Formula; Symmetry; System; Theory; Remark; Result
ZrTi2VC4; C2/m; -1.2% biaxial strain in the (001) plane; DFT (r2SCAN); doubtful: the average over energy may be far from the value at the Fermi level itself, and can even change the other way; DOS within ~0.2 eV of EF 0.264 states/eV per atom
orthorhombic Ag1 Cu3 V6; Amm2; (100) biaxial strain, ε = -1%; DFT (r2SCAN); -; "DOS within ~0.2 eV of EF 0.738 states/eV per atom; energy difference ΔE with respect to the unstrained lattice 2.790 meV per atom; average in-plane stress (tensile positive) -3.399 GPa"
CsCl-type AgLi; Pm3̄m; -; LDA+SOC; -; "DOS within ~0.2 eV of EF 0.291 states/eV per atom; average band velocity magnitude at EF 10.11 10⁵ m/s"
tetragonal Ru1 V2; I4/mmm; -; DFT (r2SCAN); -; "DOS within ~0.2 eV of EF 0.700 states/eV per atom; average band velocity magnitude at EF 4.275 10⁵ m/s; isotropic shear modulus μ (Hill approximation) 112.3 GPa; Young's modulus E in the Hill approximation 293.3 GPa; elastic modulus C11 434.5 GPa; elastic modulus C12 178.6 GPa"
monoclinic Cu1 Pd1 Zn4; C2/m; -; DFT (r2SCAN); -; DOS within ~0.2 eV of EF 0.263 states/eV per atom
tetragonal Ba1 Cu2 P2; I4/mmm; -; DFT (PBEsol); -; DOS within ~0.2 eV of EF 0.480 states/eV per atom
trigonal Co1 Rh5; P3̄m1; (0001) biaxial strain, ε∥ = +1%, ε⊥ = 0; DFT (PBEsol); -; "DOS within ~0.2 eV of EF 1.321 states/eV per atom; spin polarization P close to the Fermi level -7.64 %; maximum site-projected spin moment 1.714 Bohr magnetons; MAE per unit volume (positive for easy-axis anisotropy) 0.263 MJ/m³; atomic orbital magnetic moment (most magnetic element) 0.102 Bohr magnetons; energy difference ΔE with respect to the unstrained lattice 5.257 meV per atom"
trigonal Hf2 Se3 Te3 Zr1; P3m1; at the lattice parameters of Hf₂TiSe₃Te₃; MS1; -; DOS within ~0.2 eV of EF 0.237 states/eV per atom
orthorhombic Al1 Cu1 Ir1 Ni1; Pmmm; -; revTPSS; -; "DOS within ~0.2 eV of EF 0.758 states/eV per atom; average band velocity magnitude at EF 3.226 10⁵ m/s"
Nb3Al; P4/mmm; +4.5% shear strain between [110] and [001]; AM05; -; DOS within ~0.2 eV of EF 0.671 states/eV per atom
MnN2Se2; P-3m1; -; r2SCAN+rVV10+SOC; -; "DOS within ~0.2 eV of EF 0.131 states/eV per atom; maximum site-projected spin moment 3.333 Bohr magnetons; largest orbital moment magnitude on any atom 0.027 Bohr magnetons"
rhombohedral Ag1 Al2 Ba1; R3̄m; -; vdW-DF-C09; -; "DOS within ~0.2 eV of EF 0.808 states/eV per atom; average band velocity magnitude at EF 4.124 10⁵ m/s"
cubic K1 O6 Pb1 Ta2; Fm3̄m; uniaxial strain ∥ [110]: +1%; DFT (r2SCAN); -; "DOS within ~0.2 eV of EF 0.241 states/eV per atom; energy difference ΔE with respect to the unstrained lattice 0.834 meV per atom; σ_uniaxial (tensile > 0) 2.146 GPa"
TaMoRh8; Cmmm; -2% biaxial strain in the (001) plane; DFT (PBEsol); -; "DOS within ~0.2 eV of EF 1.064 states/eV per atom; energy difference ΔE with respect to the unstrained lattice 14.90 meV per atom; average in-plane stress (tensile positive) -8.752 GPa"
Ta4SnC2Se; P-6m2; -; DFT (PBEsol); -; DOS within ~0.2 eV of EF 0.357 states/eV per atom
monoclinic La2 P2 S1 Sc4; Cm; -; BEEF-vdW; -; DOS within ~0.2 eV of EF 1.014 states/eV per atom